Calculated properties

The (100) surface of olivine-type Mn2SiS4 (space group Pnma) was studied in r²SCAN, where its ionization energy equals 5.9 eV.
A (110) slab of A-site-ordered perovskite Cu3Mn4ThO12 was studied in r²SCAN, where its surface energy equals 1.4 J/m2.
Within r2SCAN+rVV10, the (110) surface of LiAgO (space group I4/mmm) is found to have a semilocal electron affinity of 2.90 eV and a semilocal ionisation energy of 4.39 eV.
A (100) slab of Po1 Zn1 (space group F-43m) was studied in r²SCAN, where its surface energy equals 0.3 J/m2.
A (100) slab of spinel CdRh2O4 was studied in PBEsol, where its surface energy equals 1.6 J/m2.
Cd15 Hg8 Nb1 S8 Se16 (space group P1) was studied in r2SCAN+rVV10, where its shear modulus equals 13 GPa and its Young's modulus equals 36 GPa.
Within r²SCAN, Al4 Gd1 Mn1 (space group Pmma) is found to have a net magnetic moment of 0.9 μB/atom.
Within r²SCAN, the (100) surface of Mn3Ga (space group I4/mmm) is found to have a surface energy of 1.6 J/m2.
Within r²SCAN, a (100) slab of Ba8 Be1 O24 Zn15 (space group Fmm2) is found to have a surface energy of 0.8 J/m2.
Hf2TcRu (space group Fm-3m) (no spin) was studied in r²SCAN, where its volume equals 17 Å³/atom.
ordered CuIn0.5Al0.5Se0.5S1.5 (space group P1) was studied in r²SCAN, where its density equals 4.50 g/cm³, its energy above competing phases equals 26 meV/atom and its cohesive energy equals 3.90 eV/atom.
As2 O7 Ra2 (space group P-1) was studied in derived from HSE06, and from the study of self-trapping (r2SCAN, with the carrier's self-interaction removed), where its calculated band gap less the depth of the self-trapped hole's level equals 3.02 eV.
Within r2SCAN+rVV10, a (201) slab of Cu1 La1 Sb2 (space group P4/nmm) is found to have a work function of 4.1 eV.
A Cu interstitial in Ge1 In2 Mg1 N4 (space group I-42m) was studied in r²SCAN, where its volume that one added Cu atom takes up equals 15.5 Å³ and its change of the cell's net moment with one Cu atom added equals 0.00 μB.
Ni16 P32 Se1 (space group R3) (no spin) was studied in r²SCAN, where its volume equals 14 Å³/atom.
Mn2GaSbO6 (space group R3) was studied in r2SCAN+U, where its volume equals 11 Å³/atom.
Within HSE06, Cd3 O4 Sr1 (space group Cmmm) (remark: or more) is found to have a least vertical distance from the electrons' band to the next, near its edge, in HSE06 of 3 eV.
Ba3O (space group Cmme) was studied in r2SCAN+rVV10, where its density equals 3.28 g/cm³, its energy above competing phases equals 57 meV/atom, its cohesive energy equals 3.74 eV/atom and its states at Fermi level equals 0.76 per eV per atom.
Within r2SCAN+rVV10, ordered Cd0.25Zn0.75S (space group I-42m) is found to have a net magnetic moment of 0.0 μB/atom.
The (001) surface of Mn2FeGe5 (space group P-4n2) was studied in r²SCAN (remark: on (001), N next to Mn, H to Fe), where its barrier to splitting adsorbed NH3 in r2SCAN equals 1.58 eV, its barrier to splitting gaseous NH3 in r2SCAN equals 0.73 eV and its transition-state energy for splitting NH3 in r2SCAN equals 0.729 eV.
Within the study of a defect (r2SCAN, against HSE06's band edges), a Na interstitial in Al2 Ge1 Mg1 N4 (space group I-42m) is found to have a defect's formation energy in mid-gap, under the growth that favours it of 4.88 eV and an interstitial's formation energy in mid-gap, from its element of 4.48 eV.
Within r²SCAN, chalcopyrite AgAlS2 is found to have a formation energy of -0.9 eV/atom.
Within r2SCAN+rVV10, Sr4PdCd3 (space group P4/mmm) is found to have a volume of 30 Å³/atom.
The (123) surface of Be2PbSiP4 (space group I-4) was studied in r²SCAN, where its surface energy equals 0.9 J/m2.